Simulation summary

formula	space group	system	method	remark	result	measured
Ni2SbSe2	P63/mmc	-	r²SCAN+rVV10	-	calculated VBM–CBM gap 0.00 eV	-
Fe₆Ta₇	#166	-	r²SCAN	-	ΔEf -0.09 eV per atom	-
Sm2Ni2Hg	Cmmm	-	r²SCAN	-	V/N 20.8 A^3/atom	-
sphalerite (zinc sulfide)	-	-	DD-r²SCANH with spin-orbit coupling	-	calculated VBM–CBM gap 3.82 eV	band gap 3.84 eV (β, zincblende)
half-Heusler BiCePd	-	(100) face	r²SCAN	on (100), with the saddle 0.47 eV below the gas	ΔE‡_diss from H₂S(g) (r²SCAN) 0.00 eV	-
O₆UV₂	#162	(101̄2) face	r²SCAN	-	surface formation energy 1.11 J m-2	-
C₂TaV	#166	-	r²SCAN	-	maximum magnetic moment on an individual atom 0.57 μB; μ_0M_s 0.00 T; magnitude of the spin polarisation P at the Fermi energy 0.00 %; energetic preference for ferromagnetism over the lowest-lying alternative ordering -10.5 meV per magnetic atom	-
FeGaMn₄	#12	(112̄) face	r²SCAN	-	surface formation energy 1.72 J m-2	-
S₂TeZn₃	#9	-	derived from a search for surface states (r²SCAN+rVV10)	may differ on a face or cut of like energy	surface band gap as a percentage of the bulk gap at the semi-local level 100 %	-
Al₂B₂₈Mg	#1	-	the study of doping limits (r²SCAN, against HSE06's band edges)	-	n-type doping limit below the CBM 0.24 eV; VBM-referenced Fermi energy at the hole-doping limit 0.45 eV	-
Bi₂OSr₃	#63	-	r²SCAN	-	ΔEf -1.64 eV per atom	-
NbO₄Ru	#65	-	r²SCAN+rVV10	-	calculated VBM–CBM gap 0.00 eV	-
CGa₃N₃Si	#31	-	r²SCAN	-	calculated VBM–CBM gap 2.70 eV	-
Ir₂Ni	#71	neutral vacant Ir site	r²SCAN	-	vacancy-induced change in total magnetic moment 0.00 μB	-
Ruddlesden-Popper Ba₂O₄Zr	-	-	DD-RSH-CAM with spin-orbit coupling	-	calculated VBM–CBM gap 5.93 eV	-
LuBi3O6	R-3	-	r²SCAN	-	optical dielectric constant calculated with r2SCAN 4.98	-
Br₈Ga₂Ge	#12	-	r²SCAN+rVV10, harmonic	-	min. optical phonon freq. at Γ (DFT-r2SCAN, neg. if imag.) 33 1/cm; r2SCAN maximum zone-center phonon frequency without the nonanalytic correction 300 1/cm; lowest cell-doubling phonon frequency (r2SCAN, negative if imaginary) 12 1/cm; largest imaginary phonon frequency (r2SCAN, given as negative, 0 if none) 0 1/cm; maximum phonon wavenumber at the r2SCAN level 316 1/cm; centre of gravity of the r²SCAN vibrational density of states 118 1/cm	-
FeCo2B	Pnma	interstitial S	r²SCAN	with one B atom pushed out of its site	effective volume of one added sulfur atom 13.4 Å^3	-
AuCl₃La₃	#214	(100) face	r²SCAN	on (100), C next to La, H to Au and La	ΔE‡_diss from CH₄(g) (r²SCAN) 0.735 eV; activation barrier Ea for CH₄(ads) dissociation calculated with the r2SCAN functional 0.96 eV; DFT-r2SCAN transition-state energy for bond cleavage in CH₄ 0.73 eV; energy of dissociatively adsorbed CH₄ with adjacent fragments, using the r²SCAN functional -0.74 eV	-
Co₃Li₄Ni₅O₁₆	#8	-	r²SCAN+U	-	ρ 4.94 g cm⁻³; energy relative to competing phases 67 meV atom⁻¹	-
K₃SbSe₄ (potassium tetraselenoantimonate)	#161	-	r²SCAN	-	net magnetization 0.00 μB per atom	-
alpha-CsReO4	I41/amd	-	r²SCAN	-	ΔEf -2.05 eV per atom	CsReO4 (Pnma): formation enthalpy -1076 kJ/mol, or -1.859 eV/atom (298 K)
Mg₂Pt₃Sn₂	#160	neutral vacant Mg site, μ_Mg at the Mg-rich limit	r²SCAN	-	formation enthalpy 1.66 eV	-
Rh₃Te₈	#148	-	r²SCAN+rVV10	-	V/N 24.5 A^3/atom	-
Al₂MgTe₄	#82	-	r²SCAN	-	V/N 32.9 A^3/atom	-
Ag2HgO2	P43212	-	r²SCAN	-	ρ 9.19 g cm⁻³; energy relative to competing phases -19 meV atom⁻¹; energy of cohesion 2.65 eV per atom	-
BiScSe₃	#62	-	HSE06	-	net magnetization 0.00 μB per atom	-
CsCl-type MgSc	-	(110) face	r²SCAN	-	surface formation energy 1.18 J m-2	-
VOCl (vanadium(III) oxychloride)	#59	-	r²SCAN	-	net magnetization 0.00 μB per atom	-
roquesite (copper indium sulfide)	-	(111) face	r²SCAN	may be polar	surface formation energy 0.63 J m-2	-
Nb8Mo8Al4C12O	P63/mmc	no spin	r²SCAN	-	calculated VBM–CBM gap 0.00 eV	-
GeHfRh	#189	-	r²SCAN	-	incompressibility 192 GPa	-